DFT results

formula; symmetry; expt.; method; result
Ni2CuGa2; P4/mbm; -; DFT-r2SCAN; cell volume per atom 12.4 Å³/atom
Sc2Pd4ZnSn; R-3m; -; DFT-r2SCAN; "shear modulus of elasticity 39.1 GPa; Young's modulus 107 GPa; Poisson ratio 0.37; theoretical density 8.73 g/cc; bulk modulus 136 GPa; A_U 2.2"
Sr2IrB10; Pbam; -; DFT-r2SCAN; "Ir 5d electron count per atom (filled states) 7.7; E_F-referenced center of mass of the occupied Ir 5d partial DOS -2.70 eV; B 2p electron count per atom (filled states) 2.6; E_F-referenced center of mass of the occupied B 2p partial DOS -3.99 eV"
Sr3Ag2In7; R-3m; -; DFT-r2SCAN; "C_abs/V of a small sphere in water (400–700 nm) 18 μm²/μm³; C_abs/V of a small sphere in water (700–1350 nm) 4.1 μm²/μm³"
Ca3Pd3Ga2; Cmcm; -; DFT-r2SCAN; "C_abs/V of a small sphere in water (400–700 nm) 31 μm²/μm³; C_abs/V of a small sphere in water (700–1350 nm) 4.3 μm²/μm³"
MnFeP2; Pmc21; -; DFT-r2SCAN; "average Bader charge of Mn 0.70 e; average Bader charge of Fe 0.43 e; average Bader charge of P -0.57 e"
La3AgN; Pnma; -; r2SCAN+rVV10; "average atomic basin volume of lanthanum from Bader analysis 25.4 Å3; average atomic basin volume of silver from Bader analysis 36.9 Å3; average atomic basin volume of nitrogen from Bader analysis 15.7 Å3"
C10H15CaNO9P2; P-1; -; r2SCAN+rVV10; "average Bader charge of Ca 1.68 e; average Bader charge of C 0.10 e; average Bader charge of P 3.69 e; average Bader charge of O -1.45 e; average Bader charge of N -1.03 e; average Bader charge of H 0.27 e"
Te2SO7; Pmn21; -; r2SCAN+rVV10; compression modulus 45 GPa
CsCr3F9; P6/mmm; -; r2SCAN+U; "NN Cr–F separation 1.95 angstrom; NN Cs–F separation 3.29 angstrom"
NdAl3(BO3)4 (neodymium aluminium borate); R32; -; DFT-r2SCAN; "valence-band hole effective mass within the ab plane 8.9 mₑ; effective mass of holes in the c direction 44 mₑ"
CaEuPb2; P4/mmm; -; DFT-r2SCAN; "real part of the relative permittivity at 633 nm -5.8; dielectric loss factor ε″ at 633 nm wavelength 10"
BaZnSnS4; Fdd2; band gap 3.25 eV (orthorhombic); r2SCAN+rVV10; "calculated smallest valence-to-conduction band separation at the same k-point 2.75 eV; calculated E_g^SOC 2.73 eV"
Sr4Pt9Al13; P-6m2; -; DFT-r2SCAN; "average Bader charge of Sr 1.39 e; average Bader charge of Pt -3.18 e; average Bader charge of Al 1.78 e"
KAg2CrCl6; R3; -; r2SCAN+U+rVV10; cell volume per atom 24.2 Å³/atom
YbAmO4; R-3m; -; DFT-r2SCAN; "C_abs/V of a small sphere in water (400–700 nm) 13 μm²/μm³; C_abs/V of a small sphere in water (700–1350 nm) 10 μm²/μm³"
KRh2SbP; I4mm; -; DFT-r2SCAN; "real part of the relative permittivity at 633 nm 10; dielectric loss factor ε″ at 633 nm wavelength 8.2"
Tl4CeY3Se8; R-3m; -; r2SCAN+rVV10; "size of the spin moment per cerium atom with spin-orbit interaction included 1.00 Bohr magnetons; net spin moment with SOC 0.99 μB per formula unit"
K4CdCl6 (tetrapotassium cadmium hexachloride); R-3c; -; r2SCAN+rVV10; "NN Cd–Cl separation 2.64 angstrom; NN K–Cl separation 3.06 angstrom"
CaMg2Al6O12; P-6; -; r2SCAN+SOC; bandgap (r2SCAN, SOC included) 3.86 eV
VNi3Ga2; P4/mmm; -; DFT-r2SCAN; "C_abs/V of a small sphere in water (400–700 nm) 15 μm²/μm³; C_abs/V of a small sphere in water (700–1350 nm) 6.5 μm²/μm³"
Ti2ON2; P1; -; DFT-r2SCAN; "average atomic basin volume of titanium from Bader analysis 7.4 Å3; average atomic basin volume of oxygen from Bader analysis 11.9 Å3; average atomic basin volume of nitrogen from Bader analysis 12.9 Å3"
Li2PaI8; C2/m; -; r2SCAN+rVV10; "NN Li–I separation 2.66 angstrom; NN Pa–I separation 2.92 angstrom"
AlSbO4 (aluminium antimonate); Cmmm; -; DFT-r2SCAN; "electron effective mass m_n* (density of states) 0.32 mₑ; CB effective density of states at room temperature 4.5e+18 cm⁻³; energy difference between the first and second conduction bands 3.59 eV; hole eff. mass 1.4 mₑ; hole density-of-states effective mass 1.4 mₑ; N_v at room temperature 4e+19 cm⁻³"